Computed values

## monoclinic Ge1 In2 Li2 Se6(010) surface (space group Cc)
r²SCAN+rVV10 results
surface energy: 0.46 J/m²

## rock-salt hafnium nitride(100) surface (space group Fm3̄m)
r²SCAN results
surface energy: 1.67 J/m²

## orthorhombic Cu1 La3 O1(130) surface (space group Cmcm)
r²SCAN results
surface energy: 0.77 J/m²

## triclinic F4 N2 O5 S2(11̄0) surface (space group P1)
r²SCAN+rVV10 results
surface energy: 0.10 J/m²

## AgCu2O4 (space group P21/c), (100) surface
r²SCAN results
surface energy: 0.85 J/m²

## trigonal Ba2 La4 N3 O3(011̄4) surface (space group P3̄m1)
r²SCAN+rVV10 results
surface energy: 0.74 J/m²

## Lu2Mg2NiCuBi4 (space group R3m), (01-15) surface, no spin
r²SCAN+rVV10 results
surface energy: 0.95 J/m²

## BaTb2Ir6 (space group P-3m1), (0001) surface, another cut
r²SCAN results
surface energy: 0.77 J/m²

## monoclinic As1 Dy5 S5(201̄) surface (space group C2/m)
r²SCAN results
surface energy: 0.68 J/m²

## trigonal vanadium dioxyfluoride(0001) surface (space group P3₁21)
r²SCAN+U results
surface energy: 0.49 J/m²

## BeSiAs2 (space group P21), (001) surface
r²SCAN results
surface energy: 0.77 J/m²

## tetragonal Ge8 Ni8 Y3(100) surface (space group I4/mmm), no spin
r²SCAN results
surface energy: 1.32 J/m²

## Ti2Ni-type Hf₂Co(111) surface, no spin
r²SCAN results
remark: perhaps lowered by a distortion
surface energy: 2.01 J/m²

## orthorhombic Hf1 N6 Ta2 Th1(001) surface (space group Pmc2₁)
r²SCAN results
surface energy: 1.57 J/m²

## rhombohedral B4 K1 N4(0001) surface (space group R3̄m)
r²SCAN+rVV10 results
surface energy: 0.07 J/m²

## Ca3SbBO3 (space group P63/mmc), (10-12) surface
r²SCAN results
surface energy: 0.98 J/m²